First-principles data

Ga substituting for V in WV2O6 (P42/mnm) (1 in 8) was studied in r²SCAN+rVV10, where its density of states within about 0.4 eV of the Fermi energy equals 0.297 states/eV per atom, its spin polarization P close to the Fermi level equals 98.13 %, its total spin magnetic moment of the cell equals 14 μB and its largest on-site spin moment equals 1.571 μB.
Ta$_\text{V}$ (site 1 of 3) in V$_3$Cr$_4$ (#160) (substituted fraction x = 1/12) was studied in HSE06 hybrid DFT, where its density of states within about 0.4 eV of the Fermi energy equals 0.545 states/eV per atom.
Within revTPSS, a neutral Al-on-La antisite in MgLaCoAl2 (P4/mmm) (30-atom cell) is found to have a density of states within about 0.4 eV of the Fermi energy of 0.513 states/eV per atom.
Cl substituting for Te (site 2 of 2) in Sn2AsTe (P-3m1) (1 in 9) was studied in HSE03, where its density of states within about 0.4 eV of the Fermi energy equals 0.377 states/eV per atom.
Within DFT (PBEsol), Zr5Ga3 (P63/mcm) is found to have a density of states within about 0.4 eV of the Fermi energy of 0.970 states/eV per atom.
Within BLYP, Hf$_\text{V}$ in V$_2$AlC MAX phase (substituted fraction x = 1/16) is found to have a density of states within about 0.4 eV of the Fermi energy of 0.555 states/eV per atom.
Ca substituting for Mg (site 1 of 2) in SrMg2Rh (R3m) (1 in 16) was studied in DFT (PBEsol), where its density of states within about 0.4 eV of the Fermi energy equals 0.505 states/eV per atom.
Within OFR2, MnPd$_{12}$Au$_3$ (#123) is found to have a density of states within about 0.4 eV of the Fermi energy of 1.165 states/eV per atom and a largest on-site spin moment of 4.014 μB.
Within DFT (PBEsol), Cd$_\text{Si}$ in Nb$_3$Si$_2$ (#127) (substituted fraction x = 1/12) is found to have a density of states within about 0.4 eV of the Fermi energy of 0.551 states/eV per atom.
Vac$_\text{S}^{×}$ in TiPt$_2$S$_2$Se$_4$ (#164) (supercell of 36 atoms) was studied in vdW-DF-C09, where its density of states within about 0.4 eV of the Fermi energy equals 0.335 states/eV per atom.
Within DFT (PBEsol), CaMg$_6$Y$_2$ (#162) is found to have a density of states within about 0.4 eV of the Fermi energy of 0.832 states/eV per atom.
Sb$_\text{Se}$ (site 1 of 7) in TaMo$_3$Se$_7$Te (#1) (substituted fraction x = 1/14) was studied in r²SCAN+D3(BJ)-ATM+SOC, where its density of states within about 0.4 eV of the Fermi energy equals 0.457 states/eV per atom.
Within v2-sregTM, Cu$_\text{Pd}$ in MgPdNiIn (#216) (25% Cu-doped) is found to have a density of states within about 0.4 eV of the Fermi energy of 0.482 states/eV per atom.
Within r²SCAN+rVV10, Pb$_\text{Mo}$ (site 2 of 4) in ordered W$_{0.375}$Mo$_{0.625}$ (#99) (substituted fraction x = 1/20) is found to have a density of states within about 0.4 eV of the Fermi energy of 0.498 states/eV per atom.
Within HSEsol, Pt$_\text{Pd}$ in ScPdNiSi$_3$ (#12) (substituted fraction x = 1/8) is found to have a density of states within about 0.4 eV of the Fermi energy of 0.286 states/eV per atom.
Ag$_\text{Nb}$ in Nb$_3$S$_4$ (#176) (substituted fraction x = 1/12) was studied in HISS, where its density of states within about 0.4 eV of the Fermi energy equals 0.221 states/eV per atom.